[r2SCAN+rVV10] α-cristobalite SiO2(101) with 4.9 single silanols per nm², band of the O-H stretch of weakly hydrogen-bonded OH bonded to Si (one mode per cell) at the reacting site after the step O-H* + SiMe3(NEt2) → O-SiMe2(NEt2)* + CH4, 1.6 nm² cell (remark: the product may have lower forms): mean length of the stretching bonds = 0.967 Å, Cartesian force constant between the bond's two atoms (along the bond) = 47.5 eV/Å², hydrogen-bond length from H to O = 2.31 Å